At the r2SCAN+rVV10 level, the reaction C=C + HBr → C(Br)-CH of one molecule with one C=C bond in hydrogenated amorphous carbon (a-C:H, 36 at.% H, C96H54 cell) (at one 1.34 Å bond picked as typical, with the attacked C bonded to 1 H and 2 C, and the double bond's other C to 3 C at angles of 114° and 123° to the bond, with the molecule beside it, before it reacts) (remark: the glass is a bond-switching model; other bonds change too; the molecule is no longer intact at the start) shows a net Bader charge of the carbon atom under attack of 0.01 e, a Bader charge of the other carbon atom of the double bond of -0.02 e, a Bader charge of the molecule-derived Br of -0.62 e and a partial charge (Bader) on the transferred H of 0.12 e.